DFT results

reaction Al(CH2CHCH2)(N(CH3)2)2* → Al(CH2CHCH2)(N(CH3)2)* + N(CH3)2* on Al/Co-terminated CoAl(110) | RPBE//rev-vdW-DF2 (remark: the program warned about an electronic state) | activation barrier from the adsorbed reactant 0.48 eV
decomposition of surface-bound CH3C(O)O to surface-bound CH2C(O)O and H on Ir(111) with 9.7 coadsorbed O atoms per nm², 1.03 nm² of surface per periodic cell | RPBE//rev-vdW-DF2 (remark: the layer rearranges into a higher form than its reference, and a lower one may exist; the barrier may be too high, as the path starts above the reactants' lowest state; the search may have missed a lower arrangement of the layer) | activation barrier from the adsorbed reactant 2.23 eV | reverse activation barrier from the separately adsorbed products 0.44 eV
the reaction HMe-amd* → Me-amd* + H* on Ni/Si-terminated NiSi(111), HMe-amd: N,N'-dimethylacetamidine, Me-amd: N,N'-dimethylacetamidinate | r²SCAN+rVV10//rev-vdW-DF2 (remark: the same calculation in rev-vdW-DF2 missed its lab check) | activation barrier from the adsorbed reactant 0.76 eV | energy of the transition state relative to the gas-phase reactant -2.06 eV
the reaction Ta(NH3)Cl3* → Ta(NH2)Cl3* + H* on N-terminated ε-TaN(10-11) | r²SCAN+rVV10//rev-vdW-DF2 (remark: the same calculation in rev-vdW-DF2 missed its lab check; further bonds break past the saddle) | activation barrier from the adsorbed reactant 0.71 eV